DFT results

When the metathesis reaction WOCl4 + Al(CH3)3 → WO(CH3)Cl3 + Al(CH3)2Cl in the gas phase is calculated with PBE0-D3(BJ)//ωB97X-D3(BJ) (remark: not checked against measurements), the enthalpy change from reactants to products at 298 K is -68.8 kJ mol⁻¹.

When the gas-phase reaction AlH2(NHMe) → AlH + MeNH2 is calculated with PBE0-D3(BJ) (remark: not checked against measurements), the reaction enthalpy change, ΔH_rxn (298 K) is 214.8 kJ mol⁻¹ and the reaction entropy at 298 K and 1 bar is 136 J/(mol K).

We ran r2SCAN-D4//PBE0-D3(BJ) on the gas-phase reaction Nb(NEtMe)5 → Nb(NHMe)(NEtMe)4 + C2H4 (remark: not checked against measurements) and found that its reaction enthalpy change, ΔH_rxn (298 K) is 74.6 kJ mol⁻¹.

We ran RPBE//PBE0-D3(BJ) on the gas-phase reaction Al(N(CH3)2)2(hfac) → AlH(N(CH3)2)(hfac) + CH3NCH2 (hfac: hexafluoroacetylacetonate) (remark: not checked against measurements) and found that its molar enthalpy of reaction at 298 K is 120.2 kJ mol⁻¹.

We ran PW6B95-D3(BJ)//ωB97X-D3(BJ) on gas-phase protolytic ligand exchange between AlCl3 and CH3CH(CH3)OH forming Al(CH3CH(CH3)O)Cl2 and HCl and found that its enthalpy change from reactants to products at 298 K is 12.2 kJ mol⁻¹.

We ran ωB97M-V//ωB97X-D3(BJ) on the vapor-phase conversion of IrCl(CO)3 into IrH(NH2)Cl(CO)3 via NH3 oxidative addition (remark: this method missed its lab check on transition metals' reaction enthalpies) and found that its enthalpy change from reactants to products at 298 K is 54.4 kJ mol⁻¹, its molar Gibbs energy change on reaction at 100 °C and a pressure of 1 bar is 109.1 kJ mol⁻¹, its molar Gibbs energy change on reaction at 200 °C and a pressure of 1 bar is 123.7 kJ mol⁻¹, its molar Gibbs energy change on reaction at 300 °C and a pressure of 1 bar is 138.1 kJ mol⁻¹ and its molar Gibbs energy change on reaction at 400 °C and a pressure of 1 bar is 152.3 kJ mol⁻¹.

When the gas-phase formation of SiH2ClN(CH3)2 and HCl from SiH2Cl2 and HN(CH3)2 by protonolysis is calculated with r2SCAN-D4//ωB97X-D3(BJ), the enthalpy change from reactants to products at 298 K is 22.7 kJ mol⁻¹.

When the gas-phase reaction C6H5NH2 + Si(OH)3(Si(OH)3) → SiH(OH)3 + Si(OH)3(NHC6H5) (second reactant: a molecular model of an oxygen vacancy, which is an Si-Si bond; surface modeled: silica) is calculated with PBE0-D3(BJ)//ωB97X-D3(BJ) (remark: not checked against measurements), the enthalpy change from reactants to products at 298 K is -83.5 kJ mol⁻¹.

We ran ωB97M-V//PBE0-D3(BJ) on the gas-phase reaction cyclo[C(CH2CH3)CH2CH2CH2CH2CH] → cyclo[C(CH2CH3)CH2CH2CH2CHCH] + H (remark: not checked against measurements) and found that its molar enthalpy of reaction at 298 K is 347.6 kJ mol⁻¹.

We ran PW6B95-D3(BJ)//ωB97X-D3(BJ) on the gas-phase protolysis Pt(MeCp)(CH3)3 + HCOOH → Pt(HCOO)(MeCp)(CH3)2 + CH4 (remark: the same calculation in ωB97M-V missed its lab check on transition metals' reaction enthalpies) and found that its enthalpy change from reactants to products at 298 K is -34.5 kJ mol⁻¹.

When the gas-phase reaction SiMe3Cl + NH3 → SiMe2Cl(NH2) + CH4 is calculated with ωB97M-V//PBE0-D3(BJ), the reaction enthalpy change, ΔH_rxn (298 K) is -62.7 kJ mol⁻¹, the G(products) − G(reactants) at 298 K and 1 bar is -62 kJ mol⁻¹, the G(products) − G(reactants) at 500 K and 1 bar is -62 kJ mol⁻¹ and the G(products) − G(reactants) at 700 K and 1 bar is -62 kJ mol⁻¹.

When the gas-phase reaction B(NHtBu)3 → B(NH2)(NHtBu)2 + Me2C=CH2 is calculated with ωB97M-V//PBE0-D3(BJ) (remark: not checked against measurements), the reaction enthalpy change, ΔH_rxn (298 K) is 57.6 kJ mol⁻¹, the G(products) − G(reactants) at 298 K and 1 bar is -5 kJ mol⁻¹, the G(products) − G(reactants) at 500 K and 1 bar is -49 kJ mol⁻¹ and the G(products) − G(reactants) at 700 K and 1 bar is -93 kJ mol⁻¹.

We ran ωB97M-V//PBE0-D3(BJ) on the gas-phase reaction PH2(NiPr2) → PH2(NHiPr) + propene (remark: not checked against measurements) and found that its reaction enthalpy change, ΔH_rxn (298 K) is 63.2 kJ mol⁻¹, its G(products) − G(reactants) at 298 K and 1 bar is 7 kJ mol⁻¹, its G(products) − G(reactants) at 500 K and 1 bar is -33 kJ mol⁻¹ and its G(products) − G(reactants) at 700 K and 1 bar is -73 kJ mol⁻¹.

We ran RPBE//PBE0-D3(BJ) on the gas-phase reaction Al(C2H5)I2 → AlI2 + C2H5 (remark: not checked against measurements) and found that its molar enthalpy of reaction at 298 K is 258.9 kJ mol⁻¹.

We ran ωB97M-V//PBE0-D3(BJ) on the gas-phase reaction SiMeCl3 + NH3 → SiCl3(NH2) + CH4 and found that its reaction enthalpy change, ΔH_rxn (298 K) is -54.1 kJ mol⁻¹, its G(products) − G(reactants) at 298 K and 1 bar is -55 kJ mol⁻¹, its G(products) − G(reactants) at 500 K and 1 bar is -55 kJ mol⁻¹ and its G(products) − G(reactants) at 700 K and 1 bar is -56 kJ mol⁻¹.

When the gas-phase reaction Sc(NiPr2)3 → ScH(NiPr2)2 + iPrN=CMe2 is calculated with r2SCAN-D4//PBE0-D3(BJ) (remark: not checked against measurements), the reaction enthalpy change, ΔH_rxn (298 K) is 172.4 kJ mol⁻¹.